Calculated properties

TiGeO4 in Cmmm by a calculation of effective masses (r2SCAN on HSE06's structure, without spin-orbit coupling) -> depth of the highest opposite-spin valence state below the valence band maximum 0.00 eV